SnSiGeO6 (P2) was studied in DFT-LDA, where its density equals 3.438 g/cm³, its mean distance to the nearest neighbour equals 1.682 Å, its lattice constant a equals 5.326 Å, its lattice constant b equals 5.964 Å, its lattice constant c equals 5.451 Å and its β of the conventional cell equals 118.4 °.
the rock salt ScN(110) surface (#225) (9.6 Å film) was studied in DFT-LDA (remark: doubtful: it includes the strain energy of another functional's geometry), where its surface energy equals 2.99 J/m².